Calculated properties

Be₅Te₄Se (space group Imm2) by r2SCAN+rVV10 → shear modulus 45 GPa, Young's modulus 110 GPa
vanadyl phosphate (space group Imm2) by r2SCAN meta-GGA → density 3.29 g/cm³, energy above competing phases 17 meV/atom, cohesive energy 5.59 eV/atom
Be5Si2N6 (space group C2/c) by r2SCAN meta-GGA → density 3.05 g/cm³, energy above competing phases 37 meV/atom, cohesive energy 5.68 eV/atom
(100) IrBe₂Al surface (space group Fm-3m) by DFT (PBEsol) → work function 4.3 eV